First-principles data

Q: What does DFT-r2SCAN give for Co diffusion by exchange with a vacancy in CW in P-6m2, #187 (on the W sublattice, in a pair with one W vacancy) (remark: not checked against measurements; activation energies built on it missed their lab check)?
A: The migration barrier (within the (001) plane) is 3.39 eV, the upper bound on the migration barrier (in all three dimensions) is 4.19 eV and the top of the highest hop in which the guest moves (above the lowest guest-vacancy pair) is 2.07 eV.